DFT results

1. bare molybdenum(110), MoCl5 adsorbed on a full inhibitor layer of p-toluidine (bound by toluidine → C7H8N* + ½ H2; 2.0 per nm²), less one molecule per cell,, A = 1.54 nm² per cell: transition-state theory on r2SCAN+rVV10 (remark: not checked against measurements; with estimated vibrations) Ea(molecular desorption, 400 °C) in the Arrhenius rate law 5.59 eV, log10 of the frequency factor for molecular desorption in s⁻¹ at 400 °C 18.1, base-10 logarithm of the rate constant for desorption of the intact molecule in s⁻¹ at 250 °C -35.8, base-10 logarithm of the rate constant for desorption of the intact molecule in s⁻¹ at 400 °C -23.8, base-10 logarithm of the rate constant for desorption of the intact molecule in s⁻¹ at 550 °C -16.2